Calculated properties

compound, case, method, remark, result
Si-terminated ZrSi2(021) slab with P substituted at one Si site 5.3 Å below the surface, axes c < a < b, rev-vdW-DF2, -, height of P above the clean surface's top atoms -5.27 Å; displacement of P from the lattice site 0.02 Å; distance from P to the nearest Si 2.61 Å; distance from P to the nearest Zr 2.76 Å; Bader charge of P -0.99 e; largest displacement of a host atom 0.05 Å
P absorbed interstitially just beneath the IrAl(110) surface with Al/Ir termination, "areal phosphorus concentration 2.0 nm⁻², lowest-energy configuration with the atom 2.15–4.3 Å below the surface", rev-vdW-DF2, "a whole plane shifted sideways, so it may depend on the slab's size; metastable, as a structure with a displaced host atom lies lower", height of P above the clean surface's top atoms -2.54 Å; distance from P to the nearest Ir 2.19 Å; distance from P to the nearest Al 2.23 Å; Bader charge of P -0.70 e
P substituting for one Al atom in the top layer of Al/Ru-terminated RuAl(110), -, rev-vdW-DF2, -, height of P above the clean surface's top atoms -0.19 Å; displacement of P from the lattice site 0.19 Å; distance from P to the nearest Ru 2.41 Å; distance from P to the nearest Al 2.93 Å; Bader charge of P -0.24 e; largest displacement of a host atom 0.14 Å
atomic P on the Ni-terminated δ-Ni2Si(100) surface, "axes b < a < c, 1.9 P atoms/nm², most stable site", rev-vdW-DF2, -, height of P above the clean surface's top atoms 0.89 Å; distance from P to the nearest Si 2.30 Å; distance from P to the nearest Ni 2.33 Å; Bader charge of P -0.45 e
one P atom replacing one Al atom 2.3 Å under the Al-terminated (001) face of theta-phase CuAl2, -, rev-vdW-DF2, -, height of P above the clean surface's top atoms -2.17 Å; displacement of P from the lattice site 0.13 Å; distance from P to the nearest Al 2.54 Å; distance from P to the nearest Cu 2.55 Å; Bader charge of P -1.09 e; largest displacement of a host atom 0.20 Å
P in place of one Si atom 0.5 Å below the Si/Ti-terminated C54-TiSi2(131) surface, axes a < b < c, rev-vdW-DF2, -, height of P above the clean surface's top atoms -0.52 Å; displacement of P from the lattice site 0.05 Å; distance from P to the nearest Ti 2.49 Å; distance from P to the nearest Si 2.51 Å; Bader charge of P -1.02 e; largest displacement of a host atom 0.13 Å
substitutional P at a top-layer Si site of the Si-terminated IrSi(011) surface, "shortest axis b, longest axis c", rev-vdW-DF2, -, height of P above the clean surface's top atoms 0.14 Å; displacement of P from the lattice site 0.17 Å; distance from P to the nearest Ir 2.37 Å; distance from P to the nearest Si 2.64 Å; Bader charge of P 0.06 e; largest displacement of a host atom 0.16 Å
P in place of one Ni atom 4.0 Å below the ferromagnetic Ni(111) surface, -, rev-vdW-DF2, -, height of P above the clean surface's top atoms -4.01 Å; displacement of P from the lattice site 0.00 Å; distance from P to the nearest Ni 2.45 Å; Bader charge of P -0.24 e; change in the slab's magnetic moment -2.4 μB; largest displacement of a host atom 0.03 Å
one P atom replacing one Si atom 4.4 Å under the Si-terminated (112) face of WSi2 in its tetragonal form, -, rev-vdW-DF2, -, height of P above the clean surface's top atoms -4.43 Å; displacement of P from the lattice site 0.03 Å; distance from P to the nearest W 2.52 Å; distance from P to the nearest Si 2.64 Å; Bader charge of P -0.67 e; largest displacement of a host atom 0.12 Å
P substituting for one Mo atom at a depth of 4.4 Å in Mo(110), -, rev-vdW-DF2, -, height of P above the clean surface's top atoms -4.52 Å; displacement of P from the lattice site 0.15 Å; distance from P to the nearest Mo 2.61 Å; Bader charge of P -0.85 e; largest displacement of a host atom 0.08 Å
atomic P on the Si-terminated MnP-type RhSi(011) surface, "axes b < a < c, 1.3 P atoms/nm², most stable site", rev-vdW-DF2, -, height of P above the clean surface's top atoms 1.40 Å; distance from P to the nearest Si 2.25 Å; distance from P to the nearest Rh 2.49 Å; Bader charge of P -0.64 e
P in place of one N atom 0.8 Å below the N-terminated ε-TaN(10-11) surface, -, rev-vdW-DF2, -, height of P above the clean surface's top atoms -0.17 Å; displacement of P from the lattice site 0.67 Å; distance from P to the nearest Ta 2.41 Å; distance from P to the nearest N 2.77 Å; Bader charge of P -1.13 e; largest displacement of a host atom 0.24 Å
atomic phosphorus adsorbed on the Al–Rh-terminated (110) surface of RhAl, "1.3 × 10¹⁴ P atoms/cm², lowest-energy position", rev-vdW-DF2, -, height of P above the clean surface's top atoms 1.51 Å; distance from P to the nearest Al 2.32 Å; distance from P to the nearest Rh 2.62 Å; Bader charge of P -0.99 e